Computed values

Crystal & Symmetry & Theory & Mixing enthalpy with respect to I41/a LuVO4 and I41/a BiVO4 [meV/atom] \\
\hline
tetragonal BiLuO8V2 & I-4 & DFT (PBEsol) & 7.149 \\